Computed values

According to r²SCAN+rVV10 shifted to the HSE06 gap, CsPuSnCl6 [C2, #5] has a threshold energy for direct absorption of 1 per micrometer of 4.87 eV, a computed energy difference ΔE (absorption onset minus band gap) of 1.40 eV, a threshold energy for direct absorption of 10 per micrometer of 6.02 eV, a coefficient of direct absorption for 589 nm light of 0.00 per μm and an ideal solar cell efficiency for a 0.5 μm thick absorber with direct absorption only of 0.2 %. According to r²SCAN shifted to the HSE06 gap, K3ZnF5 [I4/mcm, #140] has a threshold energy for direct absorption of 1 per micrometer of 6.69 eV, a computed energy difference ΔE (absorption onset minus band gap) of 0.16 eV, a threshold energy for direct absorption of 10 per micrometer of 8.21 eV, a coefficient of direct absorption for 589 nm light of 0.00 per μm and an ideal solar cell efficiency for a 0.5 μm thick absorber with direct absorption only of 0.0 %.